Calculated properties

Ru₃Ir (#194) by rev-vdW-DF2 (remark: doubtful: it includes the strain energy of another functional's geometry) → ΔH_f -0.1 eV atom⁻¹